double perovskite Pb<sub>2</sub>CoTeO<sub>6</sub> [C2/m, #12], Ni substituting for Co (Ni<sub>Co</sub>), 1 out of 4 by r2SCAN+rVV10 -> net spin moment of the cell 11 μB, largest spin moment on one atom 2.633 μB
In<sub>2</sub>PBi [I-42d, #122], Sn substituting for Bi (Sn<sub>Bi</sub>), 1 out of 8 by DFT (PBEsol) (remark: doubtful) -> net spin moment of the cell 0.416 μB, largest spin moment on one atom 0.053 μB
Cu<sub>2</sub>ZnI<sub>4</sub> [P-42m, #111], neutral Cu self-interstitial (Cu<sub>i</sub>), supercell of 28 atoms by r2SCAN meta-GGA -> net spin moment of the cell 1 μB, largest spin moment on one atom 0.150 μB
Ga3AlB3N7 [R3m], O substituting for N (site 7 of 7), 3.57% O by DFT (PBEsol) (remark: doubtful) -> net spin moment of the cell 0.124 μB, largest spin moment on one atom 0.004 μB